DFT results

In8 Mg1(0 0 1) surface (I4/mmm, No. 139), 7.3 Å film
functional: PBEsol
remark: doubtful
near-Fermi-level density of states (DOS, window half-width ≈ 0.2 eV): 0.184 states/eV per atom

MgZnGa2Al2O8 (Imm2), neutral O vacancy (next to 1 Al, 2 Ga and 1 Mg), 28-atom cell, from the pure elements
functional: LDA
remark: doubtful: it includes the strain energy of another functional's geometry
energy of formation: 6.3 eV

Al3 In3 P5 Sb1 (Pm, No. 6), substitutional Cd impurity at the In site (Cd_{In}) (next to 3 P and 1 Sb), 1 in 6
functional: r2SCAN
substitution energy: 0.6 eV

Cu4 Ni2 Pt1 (P-1, No. 2)
functional: HSE06
remark: doubtful: it includes the strain energy of another functional's geometry
enthalpy of formation: 0.0 eV/atom

Au2 S3 Se3 Sr2 Y2 (Pm, No. 6)
functional: PBEsol
hole effective mass (harmonic mean over directions): 0.605 m_e

Ruddlesden-Popper Ba2SnO4, substitutional Si impurity at the Sn site (Si_{Sn}), 1 in 5
functional: r2SCAN
computed widest DOS gap near the Fermi level E_F: 3.272 eV
computed E_gap (HOMO-LUMO): 3.272 eV

Cs2 Pd1 Sb2(0 1 0) surface (Cmcm, No. 63), 7.5 Å film
functional: r2SCAN
EA: 1.3 eV

Hg1 S1 Sn1 (P3m1, No. 156)
functional: r2SCAN
computed band gap: 0.3 eV

Sc2TiO5 (Cmcm)
functional: rigid-ion Morse (force field)
lowest ω_opt(Γ) (< 0 if imaginary): 105.7 1/cm

kesterite Cu2ZnGeS4 (I-4, No. 82), substitutional Si impurity at the Zn site (Si_{Zn}), 1 in 5
functional: MACE-MPA-0 (machine-learned potential)
substitution energy: 1.5 eV

Hf1 Mo4 Sc1 (F-43m, No. 216), substitutional W impurity at the Mo site (W_{Mo}), 1 in 16
functional: BEEF-vdW
near-Fermi-level density of states (DOS, window half-width ≈ 0.4 eV): 0.847 states/eV per atom

L12 NbRu3, substitutional Zr impurity at the Nb site (Zr_{Nb}), 25% Zr
functional: TASK
near-Fermi-level density of states (DOS, window half-width ≈ 0.4 eV): 1.008 states/eV per atom

Bi2 In1 Ti5(1 0 0) surface (I4/mcm, No. 140), 10.6 Å film
functional: PBEsol
near-Fermi-level density of states (DOS, window half-width ≈ 0.2 eV): 1.154 states/eV per atom

Ge2 Mo2 Ru3 Si3 (P2/m, No. 10), neutral Ru-site vacancy (V_{Ru}) (next to 2 Ge, 2 Mo, 4 Ru and 6 Si), 30-atom cell, from the pure elements
functional: r2SCAN
energy of formation: 1.7 eV

As2 Cd1(1 1 0) surface (Pna21, No. 33), 9.9 Å film
functional: mBEEF
EA: 3.6 eV

Co1 Ni2 (P-3m1, No. 164)
functional: PET-OMat-S (machine-learned potential)
remark: without LO-TO splitting
highest-frequency Γ mode without LO–TO splitting: 270 1/cm